First-principles data

tetragonal LaCrCl5F [I4mm, No. 107] | PBEsol+U | theoretical band gap: 1.62 eV
tetragonal BaPd2P4 [I4/mmm, No. 139], (100) facet, 3.4 Å thick layer | r2SCAN meta-GGA | average nearest-neighbour interatomic distance: 2.414 Å | distance between the top and bottom atomic planes of the slab: 3.143 Å | separation of the closest pair of atoms: 2.208 Å
monoclinic CsLi2H3O3 [P21/m, No. 11], P_{O} center (site 2 of 3), 8.33% P substitution | r2SCAN meta-GGA | cell spin magnetic moment: 1 μB | largest atomic spin magnetic moment: 0.114 μB
tetragonal Ti2TaZn [P4/mmm, No. 123], (110) facet, 4.5 Å thick layer | AM05 (remark: doubtful: it includes the strain energy of another functional's geometry) | specific surface energy: 2.25 J/m2
K4LiCuAsSb [Cm] | GGA-PBEsol | polycrystalline transverse sound velocity: 1.797 km/s | elastic Debye temperature θ_D: 190.7 K
Mg2SnSiAs4 [I-4], (100) surface, 15.0 Å film | GGA-PBEsol | ionisation energy: 4.96 eV
In5GaSe3S3 [Cm], sheet, 2 layers | rVV10 | theoretical band gap: 0.86 eV
tetragonal CaIn2Ir4Sn4 [I-42m, No. 121], (001) facet, 4.8 Å thick layer | optB88-vdW (remark: doubtful: it includes the strain energy of another functional's geometry) | specific surface energy: 1.33 J/m2